Computed values

Compound & Space group & System & Method & Remark & Calculated minimum vertical band gap [eV] \\
\hline
Au2SiSe3 & Cmc2_1 & - & HSE06 & doubtful: it relaxed to a cell whose proportions differ from the given one's by over 8% & 2.626 \\
Li2TiN2 & P-3m1 & on the lattice of Li2HfN2 & HSE06 & - & 2.349 \\